DFT results

According to vdW-DF-cx, FeCo2Ni2Pd3 (space group Pm) (remark: doubtful: it includes the strain energy of another functional's geometry) has a mixing energy relative to FeCo2Ni5 and FeCo2Pd5 in the Pm structure of 41.10 meV per atom.